DFT results

compound & space group & system & theory & remark & electron effective mass [mₑ] \\
\hline
ordered Ga0.5Al0.5Se0.5S0.5 & P3m1 & - & HSE06+D3 & - & 0.55 \\
GaS2 & P-1 & sheet, 2 layers & HISS & - & 0.35 \\
Li2MgZrSeS3 & Pm & - & HSE06 hybrid DFT & - & 0.42 \\
InSb3S2Te4 & P1 & 2D slab, 1 monolayer & HISS & - & 0.48 \\
Mg2CdZn3S6 & P31m & - & DFT (PBEsol) & - & 0.19 \\
CaO4Cl2 & Ccce & 2D slab, 1 monolayer & r2SCAN+D3(BJ) & - & 0.87 \\
ordered Mg0.2Zn0.5Hg0.3S0.6Se0.4 & C2 & - & DFT (PBEsol) & - & 0.11 \\
AsSe2 & C2/m & sheet, 1 layer & vdW-DF2 & - & 0.38 \\
SrLaAgSTe2 & Cmcm & - & WC & - & 0.58 \\
PdGeSe3 & C2/m & - & mTASK & - & 0.46 \\
ordered Mg0.2Cd0.8Se & Cm & - & r2SCAN+D4 & - & 0.13 \\
K2PtTeSe & C2/m & - & DFT-LDA & doubtful & 0.41 \\